## trigonal Mg<sub>3</sub>Nb<sub>6</sub>O<sub>11</sub> (space group No. 164)
the study of doping limits (r2SCAN, against HSE06's band edges) results
E<sub>pin</sub>(p-type) − E<sub>VBM</sub>: -0.41 eV
n-type doping limit (E<sub>CBM</sub> − E<sub>F</sub>): -0.40 eV

## K4Pd(PO4)2 (space group C2/m)
the study of doping limits (r2SCAN, against HSE06's band edges) results
E<sub>pin</sub>(p-type) − E<sub>VBM</sub>: -0.03 eV

## BaCaAu4O8 (space group I-4)
the study of doping limits (r2SCAN, against HSE06's band edges) results
E<sub>pin</sub>(p-type) − E<sub>VBM</sub>: -0.76 eV
n-type doping limit (E<sub>CBM</sub> − E<sub>F</sub>): 0.15 eV

## kotoite-type cadmium orthoborate
the study of doping limits (r2SCAN, against HSE06's band edges) results
E<sub>pin</sub>(p-type) − E<sub>VBM</sub>: 0.72 eV
n-type doping limit (E<sub>CBM</sub> − E<sub>F</sub>): -0.21 eV

## In2GaAlSb4 (space group I-4)
the study of doping limits (r2SCAN, against HSE06's band edges) results
E<sub>pin</sub>(p-type) − E<sub>VBM</sub>: -0.63 eV
n-type doping limit (E<sub>CBM</sub> − E<sub>F</sub>): -0.39 eV

## CaMg7Si8As16 (space group P1)
the study of doping limits (r2SCAN, against HSE06's band edges) results
E<sub>pin</sub>(p-type) − E<sub>VBM</sub>: 0.89 eV
n-type doping limit (E<sub>CBM</sub> − E<sub>F</sub>): 0.85 eV
doping limit (lesser of n-type and p-type): 0.85 eV

## RuOsTe4 (space group P2/m)
the study of doping limits (r2SCAN+rVV10, against HSE06's band edges) results
E<sub>pin</sub>(p-type) − E<sub>VBM</sub>: -0.70 eV
n-type doping limit (E<sub>CBM</sub> − E<sub>F</sub>): -0.11 eV

## cubic SnSe<sub>2</sub> (stannic selenide) (space group No. 227)
the study of doping limits (r2SCAN+rVV10, against HSE06's band edges) results
E<sub>pin</sub>(p-type) − E<sub>VBM</sub>: 0.40 eV
n-type doping limit (E<sub>CBM</sub> − E<sub>F</sub>): -1.33 eV

## Al2Si2O7 (space group C2/c)
the study of doping limits (r2SCAN, against HSE06's band edges) results
E<sub>pin</sub>(p-type) − E<sub>VBM</sub>: 1.21 eV
n-type doping limit (E<sub>CBM</sub> − E<sub>F</sub>): 1.58 eV

## BaCuScS3 (space group Cmcm)
the study of doping limits (r2SCAN, against HSE06's band edges) results
E<sub>pin</sub>(p-type) − E<sub>VBM</sub>: -0.56 eV
n-type doping limit (E<sub>CBM</sub> − E<sub>F</sub>): 0.22 eV

## monoclinic Cs<sub>2</sub>NdYTe<sub>4</sub> (space group No. 10)
the study of doping limits (r2SCAN, against HSE06's band edges) results
E<sub>pin</sub>(p-type) − E<sub>VBM</sub>: -0.46 eV
n-type doping limit (E<sub>CBM</sub> − E<sub>F</sub>): -0.96 eV

## tetragonal Ca<sub>4</sub>PbO<sub>5</sub> (space group No. 87)
the study of doping limits (r2SCAN, against HSE06's band edges) results
E<sub>pin</sub>(p-type) − E<sub>VBM</sub>: -0.03 eV
n-type doping limit (E<sub>CBM</sub> − E<sub>F</sub>): 2.46 eV